At the PBEsol level, a film with its surfaces parallel to the (110) planes of PtFe (about 8 Å thick, with ruthenium in place of the outermost iron) shows a density of states within about 0.2 eV of the Fermi level of 1.473 states/eV per atom, a spin polarisation near the Fermi level of 16.10 % and a largest spin moment on one atom of 2.747 μB.